Computed values

At the r2SCAN+SOC level, W₂Mo₃NbCN₅ in Pm shows a N(E) within ~0.4 eV of EF of 0.413 states/eV per atom.
According to DFT-PBEsol, ordered Ga₀.₂Al₀.₈Sb in I4̄m2 has an elastic tensor component C13 of 39.91 GPa, an elastic tensor component C33 of 80.38 GPa, an elastic tensor component C44 of 37.12 GPa, a νH of 0.269, an empirical-model Hv of 4.421 GPa and an aggregate compressional wave velocity VP of 4.548 km/s.
According to r2SCAN+D3(BJ)-ATM, CsRbIn₂O₂ (cesium rubidium indium oxide) in Cm has a me* of 0.45 m0.
At the hybrid DFT (HSE06) level, a (100)-oriented intermetallic Rh₄CoNi₅ surface in C2/m (12.8 Å film) (remark: doubtful: the run may have ended in a false, metastable or unconverged electronic or spin state) shows a WF of 4.31 eV.
According to DFT-PBEsol, intermetallic Ti₃VCo₄ in P4/mmm has an a of 2.926 Å, a cell parameter along the c axis of 11.61 Å, a ρ_calc of 7.187 g/cm3, a mean distance to the closest neighbouring atom of 2.521 Å and a mean separation ⟨d⟩ between vanadium and its 8 closest neighbors of 2.492 Å.
According to DFT-PBEsol, HfTiBi in Pnma has a θD^el of 252.4 K.
At the DFT (LDA) level, a (100)-oriented intermetallic Mg₅HfAu₆ surface in C2/m (13.9 Å film) shows a N(E) within ~0.2 eV of EF of 0.397 states/eV per atom.
According to r2SCAN+SOC, intermetallic Au₂Bi₃ in P6₃/mmc has a mean atomic volume of 27.6 Å³/atom.